DFT results

Formula	Space group	Method	Remark	net magnetization [μB/atom]
La3GaBr3	Pm-3m	r²SCAN+rVV10	-	0.0
Sr7HgTi12O32	Cm	hybrid DFT (HSE06)	-	0.0
Y3Ge5	Fdd2	DFT (r2SCAN)	-	0.0
AgZn2AlTe4	I-42m	HSE06+D3	-	0.0
Y4In2O	P2_1/m	DFT (r2SCAN)	the magnetic order is undecided	0.0
K2Hf3Se6	P-31m	DFT (r2SCAN)	-	0.0
double perovskite Ba2MgMoO6	-	r²SCAN+rVV10	-	0.0
NaCaAs	P4/nmm	r²SCAN+rVV10	-	0.0
Pt7In3	C2/m	DFT (r2SCAN)	-	0.0
Hf6Zr3O	Cmc2_1	DFT (r2SCAN)	-	0.0
Ce2Co3Ge5	Ibam	DFT (r2SCAN)	the magnetic order is undecided	0.0
GeSb4S8	F-43m	r²SCAN+rVV10	-	0.0
Bi15AlO24	P1	r²SCANh	-	0.0
NiAlSi	F-43m	DFT (r2SCAN)	-	0.0
NaSrTa2O6	Cmmm	DFT (r2SCAN)	-	0.0
Sr24Nb15TeO64	R3m	DFT (r2SCAN)	the magnetic order is undecided	0.0
ordered Ga0.5Al0.5N	Pmc2_1	DFT (r2SCAN)	-	0.0
Er2TeS2	Pnma	r²SCAN+rVV10	4f moments left out	0.0
MgNi2O4	I4_1/amd	r²SCAN+U	-	0.3
InO	I4/mmm	hybrid DFT (HSE06)	-	0.0
cubic PbTiO3	Pm-3m	B3LYP	-	0.0
Ba2LaInSe5	Cmc2_1	r²SCAN+rVV10	-	0.0
Ag8Nb(BC4N4)7(CN)4	R3	DFT (r2SCAN)	the magnetic order is undecided	0.0
ZnCo16Ge7O32	Cm	hybrid DFT (HSE06)	-	0.9
Ca5Pb2MgBr16	Cm	HSEsol	-	0.0
Ni2MnTe3	P6_3/mmc	rev-vdW-DF2	-	0.0
CoIn7As8S32	I-4	r²SCAN+rVV10	the magnetic order is undecided	0.1
Zr2C	P-3m1	DFT (r2SCAN)	-	0.0
AuGe63	P-43m	DFT (r2SCAN)	-	0.0
Y2ThCo	Pnma	DFT (r2SCAN)	the magnetic order is undecided	0.2
In3Te2Se2	R-3m	r²SCAN+rVV10	-	0.0
ZnMn2Se4	Fd-3m	DFT (r2SCAN)	-	1.1